We ran DFT (PBE) on CdBe3S4 [P3m1, no. 156] and found that its E_form is -0.9 eV atom⁻¹. We ran DFT (PBE) on Mn2CoBGe [I4/mcm, no. 140] and found that its E_form is -0.1 eV atom⁻¹. We ran DFT (PBE) on Ni4GeS8 [F-43m, no. 216] and found that its E_form is -0.2 eV atom⁻¹. When ordered InP0.875As0.125 [Fmm2, no. 42] is calculated with PET-OMAD-S (machine-learned potential), the E_form is -0.2 eV atom⁻¹. We ran DFT (PBE) on Hg3Zn2S3Se2 [Cm, no. 8] and found that its E_form is -0.4 eV atom⁻¹. We ran rSCAN on HfZrSi2O8 [I-4m2, no. 119] (remark: doubtful: it includes the strain energy of another functional's geometry) and found that its E_form is -3.4 eV atom⁻¹. When Fe3Co4Ni2Ga3 [P-3m1] is calculated with PET-OMat-S (machine-learned potential), the E_form is -0.2 eV atom⁻¹. When Rb2O6IBr [Cm] is calculated with MACE-MPA-0 (machine-learned potential), the E_form is -1.0 eV atom⁻¹. We ran DFT (PBE) on Hf10VSb5 [I422, no. 97] and found that its E_form is -0.4 eV atom⁻¹. We ran DFT (LDA) on SnMoS4 [P-6m2] and found that its E_form is -0.5 eV atom⁻¹. We ran DFT (LDA) on B2NAs [Amm2, no. 38] (remark: doubtful: it includes the strain energy of another functional's geometry) and found that its E_form is 0.0 eV atom⁻¹. We ran DFT (PBE) on Dy3NiGe2 [Pnma, no. 62] and found that its E_form is -0.8 eV atom⁻¹. When Li2NbBiO6 [R3, no. 146] is calculated with PW91 (remark: doubtful: it includes the strain energy of another functional's geometry), the E_form is -1.8 eV atom⁻¹. We ran revPBE on CsLiTaNbO6 [R3m] and found that its E_form is -2.2 eV atom⁻¹. We ran PBE+D3(BJ) on zinc-blende ZnSe [F-43m] and found that its E_form is -0.7 eV atom⁻¹. Measurements on ZnSe (F-43m) find a formation enthalpy of -38 kcal/mol, or -0.824 eV/atom (298 K). We ran DFT (PBEsol) on Ti3NiSi8 [Cmmm] and found that its E_form is -0.3 eV atom⁻¹. When Zr4Al2CN [P-3m1] is calculated with DFT (PBEsol), the E_form is -1.0 eV atom⁻¹. We ran PET-OMAD-S (machine-learned potential) on Nb3AsP2 [Cm, no. 8] (ordered, space group Cm, 25% unlike pairs) and found that its E_form is -1.0 eV atom⁻¹. When MgZn2Te3 [Imm2, no. 44] is calculated with DFT (LDA), the E_form is -0.5 eV atom⁻¹. When LiInBr2 [P4/mmm, no. 123] is calculated with DFT (PBE), the E_form is -1.0 eV atom⁻¹. When ordered GaSe0.75S0.25 [P3m1, no. 156] is calculated with rev-vdW-DF2, the E_form is -0.6 eV atom⁻¹. When KMgAs [P6_3mc, no. 186] is calculated with DFT (PBEsol), the E_form is -0.5 eV atom⁻¹. When InAlPSb [R3m] is calculated with DFT (PBEsol), the E_form is -0.1 eV atom⁻¹. We ran PBE+D3(BJ) on Sb2Se2Te [R3m] and found that its E_form is -0.2 eV atom⁻¹.